First-principles data

r2SCAN+rVV10 gives the reaction O-SiMe2(NMe2)* + H → O-SiMe2* + HNMe2 (ligand's removal by a hydrogen atom; following O-H* + SiMe2(NMe2)2 → O-SiMe2(NMe2)* + HNMe2; the grafted Si is bonded to one O of the surface) on α-cristobalite SiO₂(101) terminated by 4.9 non-geminal single silanol groups per nm² (lateral cell area of 1.63 nm²) (remark: the saddle covers only part of the step) a Bader net atomic charge on the reacting Si atom, transition state of 3.10 e, a Bader net atomic charge on the reacting N atom, transition state of -1.37 e and a Bader net atomic charge on the reacting H atom, transition state of 0.00 e.